## bixbyite indium sesquioxide, carbon-for-oxygen substitution (CO), net charge +4 e
r2SCAN meta-GGA results
remark: such values missed their lab check, which had only other elements; metastable, as the same atoms form a lower defect
initial-state In 3d binding-energy shift from the perfect crystal (one atom 3.6 Å from the defect's centre, the highest in value of 3 sorts there): 1.83 eV

## InGaZnO<sub>4</sub> (indium gallium zinc oxide) (P2/m, #10), magnesium–tungsten complex (MgZn–WIn), ordered Ga/Zn rows, defect charge +3, site: In, nearest neighbors: 6 × O at 2.15–2.21 Å
r2SCAN meta-GGA results
remark: such values missed their lab check, which had only other elements
initial-state In 3d binding-energy shift from the perfect crystal (one atom 2.9 Å from the defect's centre): 1.20 eV
initial-state In 3d binding-energy shift from the perfect crystal (one atom 3.2 Å from the defect's centre): 1.31 eV
initial-state Zn 2p binding-energy shift from the perfect crystal (one atom 3.7 Å from the defect's centre): 0.80 eV
initial-state Zn 2p binding-energy shift from the perfect crystal (one atom 4.2 Å from the defect's centre): 0.80 eV
initial-state Ga 2p binding-energy shift from the perfect crystal (one atom 4.7 Å from the defect's centre): 0.69 eV
initial-state Ga 2p binding-energy shift from the perfect crystal (one atom 4.9 Å from the defect's centre): 0.88 eV